{"compound": "BiLaCa2N", "space_group": "P4/mmm, tetragonal", "method": "r2SCAN+rVV10", "electrons per atom (filled shells, La 5d)": 2.2, "band centre from the Fermi level (filled shells, La 5d) [eV]": -2.91, "electrons per atom (filled shells, La 4f)": 0.2, "band centre from the Fermi level (filled shells, La 4f) [eV]": -2.64, "electrons per atom (filled shells, Bi 6s)": 1.7, "band centre from the Fermi level (filled shells, Bi 6s) [eV]": -11.72}
{"compound": "Cr5ZnSe8", "space_group": "F-43m, cubic", "method": "r²SCAN", "magnetisation [T]": 0.63, "spin polarisation at Fermi level [%]": 100}
{"compound": "Ce4O4S3", "space_group": "Pbam, orthorhombic", "method": "HSE06", "calculated least direct gap [eV]": 1.13}
{"compound": "AgRbO", "space_group": "I4/mmm, tetragonal", "method": "r²SCAN", "electron mass (in the ab plane) [m_e]": 0.44, "electron mass (along c) [m_e]": 4.6}